DFT results

P6/mmm SrAg5(11-21) on P2/c GdTaO4(001) | r2SCAN+rVV10 with HSE06 band edges (remark: this method failed a lab check: a barrier's change between two metals on one substrate; 4f levels left out) | electron barrier: 0.939 eV | hole barrier: 4.66 eV
Bi(0001) on PbWO4(001) (scheelite structure) | r2SCAN+rVV10 with HSE06 band edges | electron barrier: 0.953 eV
Im-3m Ta(110) on R3m InSe(0001), fit 2 | r2SCAN+rVV10 with HSE06 band edges (remark: this method failed a lab check: a barrier's change between two metals on one substrate) | electron barrier: 0.691 eV | hole barrier: 0.432 eV
Fm-3m Ir(111) on Fm-3m BaTe(100) | r2SCAN+rVV10 with HSE06 band edges (remark: this method failed a lab check: a barrier's change between two metals on one substrate) | electron barrier: 0.538 eV | hole barrier: 1.51 eV
Ca4Bi2O (001) covered by Pd2B (010) | r2SCAN+rVV10 with HSE06 band edges (remark: this method failed a lab check: a barrier's change between two metals on one substrate) | electron barrier: 1.41 eV | hole barrier: -0.484 eV
Sm0.7Zn0.3O1.35 on a 4H-SiC substrate | r2SCAN with hybrid band edges (remark: a learned potential made the glass; this method failed a lab check: barrier for electrons; 4f levels left out) | electron barrier: -0.752 eV
P4/mmm FePt(100) on P63/mmc CuAlO2(10-10) | r2SCAN+rVV10 with HSE06 band edges (remark: this method failed a lab check: a barrier's change between two metals on one substrate) | electron barrier: 1.72 eV | hole barrier: 1.78 eV
Li on an AlSb (001) substrate | r2SCAN with HSE06 band edges (remark: this method failed a lab check: a barrier's change between two contacts on one III–V crystal; this method failed a lab check: a barrier's change between two nitrides or other such compounds on Si or Ge) | electron barrier: 0.105 eV | hole barrier: 1.47 eV
triclinic HfZrO4 (001) [baddeleyite (001)] covered by ScS (100) | r2SCAN+rVV10 with HSE06 band edges (remark: this method failed a lab check: a barrier's change between two metals on one substrate) | electron barrier: 0.388 eV | hole barrier: 4.98 eV
monolayer GaSe on Rh(111) | r2SCAN+rVV10 with HSE06 band edges (remark: this method failed a lab check: a barrier's change between two contacts, against spectra) | electron barrier: 1.10 eV | hole barrier: 1.89 eV
Ba2BiSbO6 (11-20) covered by Ag (100) | r2SCAN+rVV10 with HSE06 band edges (remark: this method failed a lab check: a barrier's change between two metals on one substrate) | electron barrier: 1.38 eV | hole barrier: 1.32 eV
CaBr2 (010) covered by Cu (111), fit 2 | r2SCAN+rVV10 with HSE06 band edges (remark: this method failed a lab check: a barrier's change between two metals on one substrate) | electron barrier: 2.84 eV | hole barrier: 3.04 eV
cubic C (100) covered by ZrN (100) | r2SCAN+rVV10 with HSE06 band edges (remark: this method failed a lab check: a barrier's change between two metals on one substrate) | electron barrier: 4.78 eV | hole barrier: 0.525 eV
OsP2 (010) covered by Hf2S (0001) | r2SCAN+rVV10 with HSE06 band edges (remark: this method failed a lab check: a barrier's change between two metals on one substrate) | electron barrier: 0.114 eV | hole barrier: 1.26 eV
Im-3m K(110) on Fm-3m Mg2Si(111) | r2SCAN+rVV10 with HSE06 band edges (remark: this method failed a lab check: a barrier's change between two metals on one substrate) | electron barrier: -0.115 eV | hole barrier: 0.652 eV
Y2SiO5 (10-1) covered by Ti5Si4 (100) | r2SCAN+rVV10 with HSE06 band edges (remark: this method failed a lab check: a barrier's change between two metals on one substrate) | electron barrier: 2.06 eV | hole barrier: 4.50 eV